{"formula": "Sr-Mg-In compound Sr5MgIn4", "sg": "P4/mmm", "case": "(110) surface plane, 11.4-Å-thick slab", "xc": "DFT (PBEsol)", "theoretical band gap [eV]": 0.00}
{"formula": "yttrium indium telluride (Y10In3Te3)", "sg": "P-62m", "case": "neutral Te vacancy, 32 atoms per supercell", "xc": "DFT-LDA", "density of states within about 0.4 eV of the Fermi level [states/eV per atom]": 0.938}
{"formula": "GaAl2As2Sb", "sg": "Imm2", "case": "Si substituting for Ga, 1 in 9", "xc": "TASK", "theoretical widest gap near the Fermi level [eV]": 1.468, "theoretical gap between filled and empty levels [eV]": 0.000}
{"formula": "Mg-Rh-Ga compound Mg2RhGa", "sg": "P63/mmc", "case": "Si at the Ga position, 1 of 8 replaced", "xc": "r²SCAN+SOC", "remark": "doubtful: it includes the strain energy of another functional's geometry", "substitution energy [eV]": -0.33}
{"formula": "Mg3HfNi4", "sg": "P4/mmm", "xc": "r2SCAN meta-GGA", "lattice constant a [Å]": 3.112, "lattice constant c [Å]": 11.94}
{"formula": "C2Ge3Sn", "sg": "P3m1", "case": "(11-20) surface plane, 3.6-Å-thick slab", "xc": "r2SCAN meta-GGA", "electron affinity [eV]": 4.52}
{"formula": "hafnium tantalum tin selenide (HfTa2SnSe8)", "sg": "P2/m", "xc": "PET-MAD-S 1.6 (machine-learned potential)", "remark": "doubtful: it includes the strain energy of another functional's geometry", "energy of formation [eV/atom]": -0.93}
{"formula": "chalcopyrite zinc silicon diphosphide", "case": "Ge at the Si position, 1 of 8 replaced", "xc": "DFT-LDA", "remark": "doubtful: it includes the strain energy of another functional's geometry", "substitution energy [eV]": 0.46}
{"formula": "Cl4Cs2O2Os", "sg": "I4/mmm", "case": "(100) surface plane, 10.8-Å-thick slab", "xc": "HISS", "remark": "doubtful: it includes the strain energy of another functional's geometry", "surface energy [J/m2]": 0.10}
{"formula": "Ge5S3Se3", "sg": "Cm", "xc": "DFT-LDA", "remark": "doubtful: it includes the strain energy of another functional's geometry", "energy of mixing from Ge5Se6 and Ge5S6 in the C2/m structure [meV/atom]": 8.165}
{"formula": "La5NO2Se4", "sg": "C2/m", "xc": "BEEF-vdW", "remark": "doubtful: it includes the strain energy of another functional's geometry", "energy of formation [eV/atom]": -2.46}
{"formula": "ZrTiSnS6", "sg": "P3m1", "case": "Ta substituting for Ti, 1 in 4", "xc": "r²SCAN+D3(BJ)", "theoretical gap between filled and empty levels [eV]": 0.000}
{"formula": "cadmium mercury telluride (Cd4HgTe5)", "sg": "Cm", "xc": "WC", "mean electron mass [m_e]": 0.03}
{"formula": "elemental iron", "sg": "Fm-3m", "case": "(111) surface plane, 11.8-Å-thick slab", "expt.": "Fe (phase not stated): mean surface energy = 2 J/m² (at elevated temperature)", "xc": "MEAM (force field)", "surface energy [J/m2]": 2.09}
{"formula": "MnFe2Co8Ni", "sg": "Cmm2", "case": "(010) surface, 5.2 Å film", "xc": "HSE06 hybrid DFT", "theoretical band gap [eV]": 0.00}
{"formula": "marcasite-type ruthenium dinitride", "case": "B at the N position, 1 of 16 replaced", "xc": "BEEF-vdW", "remark": "doubtful: it includes the strain energy of another functional's geometry", "substitution energy [eV]": -0.12}